First-principles data

- the reaction RuCl2(CO)3* → RuCl(CO)3* + Cl* on Ru(0001): rev-vdW-DF2 (remark: this method missed its lab check; it probably has a faster way to split; further bonds break past the saddle) activation barrier from the adsorbed reactant 0.03 eV, energy of the transition state relative to the gas-phase reactant -4.81 eV
- Mo(NH2)(OH)* dissociation to Mo(NH)(OH)* and H* on the Mo/N termination of β-Mo2N(001): optB88-vdW//rev-vdW-DF2 (remark: the same calculation in rev-vdW-DF2 missed its lab check; the program warned about an electronic state) activation barrier from the adsorbed reactant 1.21 eV